Sr2InSi2 [P4/mbm] | r²SCAN | volume: 27 Å³ per atom